- C6H8MnN10O2 (space group Aea2): r2SCAN+rVV10 mean Mn Bader volume 10.3 Å^3, mean C Bader volume 6.6 Å^3, mean O Bader volume 16.6 Å^3, mean N Bader volume 13.0 Å^3, mean H Bader volume 4.9 Å^3
- Rb4Ce3ScSe8 (space group R-3m): r2SCAN+rVV10 mean Rb Bader volume 28.7 Å^3, mean Ce Bader volume 21.4 Å^3, mean Sc Bader volume 11.6 Å^3, mean Se Bader volume 39.2 Å^3